polar orthorhombic (Pca21) HfO2 with Sr on 6.25% of the cation sites and compensating vacancies on 3.12% of the O sites, with the dopants filling adjacent cation planes in turn, normal to the polar phase's c axis (stress-free, Hf30Sr2O62 cell, uniform polarization reversal with oxygen crossing the cation planes, through Pbcm) was studied in r2SCAN+rVV10, where its mean travel of the anions relative to the cations equals 0.641 Å and its effective charge of an anion over its travel equals -2.02 e.